{"compound": "dissociative attachment of a free electron to an isolated RhO molecule to form Rh⁻ and O", "method": "CCSD(T)//ωB97X-D3(BJ)", "remark": "not checked against measurements; some of this molecule's thresholds have a large triples correction; an atom's spin-orbit lowering may be too small", "thermochemical threshold energy at 0 K [eV]": 2.98}
{"compound": "unsupported w-GaN(10-10) film (P6_3mc, 6 cation layers)", "system": "at +2% biaxial strain, bare", "method": "r2SCAN+rVV10", "remark": "not checked against measurements", "spacing between cation layers 1 and 2 (counted from the surface, mean of both faces) [Å]": 2.667, "spacing between cation layers 2 and 3 (counted from the surface, mean of both faces) [Å]": 2.690, "spacing between cation layers 3 and 4 (counted from the surface, mean of both faces) [Å]": 2.712}
{"compound": "CF3C(O)CHC(CF)O adsorbed on Ru(0001)", "method": "rev-vdW-DF2", "shortest bond from adsorbate O to surface Ru [Å]": 2.01, "shortest bond from adsorbate C to surface Ru [Å]": 2.03, "longest O-C bond length within the adsorbate [Å]": 1.42, "longest C-C bond length within the adsorbate [Å]": 1.53, "longest C-F bond length within the adsorbate [Å]": 1.39}
{"compound": "an adlayer of CO on Si-terminated NiSi2(111)", "system": "1.15 nm² cell", "method": "rev-vdW-DF2", "remark": "not checked against measurements", "mean adsorption energy per adsorbate (negative if bound) (0.9 per nm²) [eV]": -0.26, "mean adsorption energy per adsorbate (negative if bound) (3.5 per nm²) [eV]": -0.35, "mean adsorption energy per adsorbate (negative if bound) (5.2 per nm²) [eV]": -0.35}
{"compound": "polar orthorhombic (Pca21) HfO2 with Si on 6.25% of the cation sites", "system": "(111) film at -1% biaxial strain, one quasi-random Hf30Si2O64 cell, single domain, axis 1 the long one and 3 along the polarization as counted from fluorite", "method": "DFT (LDA)", "remark": "not checked against measurements", "piezoelectric constant d33,f of a clamped film (along its normal) [pm/V]": -2.26}
{"compound": "non-crystalline SiO2 with 4.1 surface OH groups per square nanometer", "system": "MoOCl4 adsorbed on a full inhibitor layer of acetic acid (bound by AcOH + OH* → C2H3O2* + H2O; 3.4 per nm²), 1.45 nm² cell", "method": "transition-state theory on optB88-vdW//r2SCAN+rVV10", "remark": "not checked against measurements; one patch of a glass that a learned potential made; the slab has a lower form; with estimated vibrations", "Arrhenius activation energy of molecular desorption (400 °C) [eV]": 1.16, "log10 of the rate constant of molecular desorption in s⁻¹ (250 °C)": 6.9, "log10 of the rate constant of molecular desorption in s⁻¹ (400 °C)": 9.4, "log10 of the rate constant of molecular desorption in s⁻¹ (550 °C)": 11.0}
{"compound": "perovskite SrTiO3 with 4 Sr replaced by Ba in a supercell of 8 formula units", "system": "one quasi-random cell, (001) film at -3% biaxial strain, space group P42mc", "method": "HSE06 on r2SCAN+rVV10 geometries", "remark": "not checked against measurements; for one orientation of the dopants", "calculated band gap [eV]": 3.48}
{"compound": "OH- and NH-terminated β-Si3N4(0001) (6.0 OH/nm², 6.0 NH/nm²)", "system": "MoCl5 adsorbed, 1.50 nm² cell", "method": "r2SCAN+rVV10", "remark": "includes a surface proton's move; the slab has a lower form", "shortest distance from the molecule's Mo to the surface's O [Å]": 1.87, "shortest distance from the molecule's Cl to the surface's H [Å]": 2.06, "elongation of the molecule's most stretched Mo-Cl bond on adsorption [%]": 7, "net Bader charge of the adsorbed molecule [e]": -0.38}
{"compound": "O interstitial in amorphous In-Ga-Zn-O (In:Ga:Zn = 3:1:1)", "system": "at a site where it rests at charge 0 as a peroxide ion, with O bonded to In at 2.16 Å, In at 2.19 Å, and O bonded to In at 2.16 Å, In at 2.19 Å, Zn at 2.48 Å", "method": "DFT-r2SCAN", "remark": "a learned potential made the glass; not checked against measurements, and a related check on crystals missed; a single hole may be bound too weakly; one site in one model", "effective correlation energy U [eV]": 0.07}
{"compound": "aqueous cleavage of the B-N bond of B(OH)2-NHB(NH2)2 (a cluster model of boron nitride) by acid hydrolysis with H3O⁺", "system": "3 further explicit waters, etchant at 1 mol/L, associative path", "method": "ωB97M-V/SMD//B3LYP-D4", "remark": "this method missed its lab check", "electronic energy of the product complex relative to the separated reactants [kJ/mol]": -107.5}
{"compound": "Pt", "space_group": "Fm-3m", "system": "freestanding 4.98 nm thick membrane with (111) surface orientation, made, 22 atomic layers", "method": "RPBE on rescaled PBEsol geometries", "remark": "not checked against measurements", "excess energy over the bulk crystal (0 K) [eV/atom]": 0.049, "excess energy per nominal surface area (0 K) [J/m²]": 1.26}
{"compound": "amorphous In-Ga-Zn oxide (In:Ga:Zn = 5:1:6)", "system": "O atom (bonded to 1 Ga and 3 Zn; to 1 Ga and 2 Zn without the defect; 3.95 Å from the defect) at interstitial H (charge -1; as a hydroxyl; nearest metals Zn at 2.4 Å, Zn at 2.5 Å, Zn at 2.5 Å, Ga at 2.7 Å and In at 2.8 Å)", "method": "LAK on r2SCAN geometries", "remark": "such values missed their lab check; a learned potential made the glass; it may ionize in a larger cell; metals trap two of the electrons, and in HSE06 such forms are almost never as stable as charge +1; includes a lasting rearrangement of the glass; the sign means little, as η is near 1", "quadrupole coupling C_Q of ¹⁷O [MHz]": -1.53}